vdW-DF3-opt2 gives V_Ag^{0} (next to 6 Ag, 4 Au and 2 Pt) in Pt-Au-Ag compound PtAuAg2 (space group Pmm2) (supercell size: 32 atoms, reference: pure elements) (remark: doubtful: it includes the strain energy of another functional's geometry) a formation energy E_f of 1.09 eV.

rVV10 predicts that V_Te^{0} (site 2 of 2) in cadmium mercury telluride CdHgTe2 (space group P2_1/c) (supercell size: 32 atoms, reference: pure elements) has a formation energy E_f of 1.21 eV.

TM predicts that V_Fe^{0} in Ti-Fe-Zn compound Ti4FeZn (space group P4/mmm) (supercell size: 24 atoms, reference: pure elements) (remark: doubtful: it includes the strain energy of another functional's geometry) has a formation energy E_f of 1.84 eV.

PET-MAD-S 1.6 (machine-learned potential) gives a neutral Se-on-Pt antisite (site 1 of 5) in Pt5SSe8Te (space group P3m1) (45-atom cell, from the pure elements) (remark: doubtful: it includes the strain energy of another functional's geometry) a formation energy E_f of 2.26 eV.

HSE06 predicts that V_Ga^{0} (site 2 of 5) in Ga5NPAs3 (space group Cm) (supercell size: 30 atoms, reference: pure elements) (remark: doubtful: it includes the strain energy of another functional's geometry) has a formation energy E_f of 4.22 eV.

r²SCAN predicts that V_Sc^{0} (5-fold site) in Sc-Fe-Cu compound Sc5Fe2Cu (space group Fmmm) (supercell size: 32 atoms, reference: pure elements) (remark: doubtful: the cells may be in different spin or electronic states, so their differences needn't come from the stated change) has a formation energy E_f of -0.61 eV.

HSE06 predicts that N_i^{0} in thorium telluride Th7Te12 (space group P-6) (38-atom simulation cell, Te-rich chemical potentials) (remark: doubtful: it includes the strain energy of another functional's geometry) has a formation energy E_f of -2.63 eV.

r²SCAN predicts that B_i^{0} in W-Ir-Pt compound W2IrPt (space group P4/mmm) (supercell size: 36 atoms, reference: pure elements) (remark: doubtful) has a formation energy E_f of 0.85 eV.